Computed values

monoclinic K₂Li₃GaO₄ (No. 14), biaxial ε_∥ = -1.6%, (001) plane by GGA-PBE → calculated minimum vertical band gap 3.566 eV
germanium selenide, atomically thin sheet, uniaxial ε = +4.8% along the shortest lattice translation by HSEsol (remark: doubtful: the k-points may have missed a band edge, or a crossing of bands) → conduction band minimum below the vacuum level 3.64 eV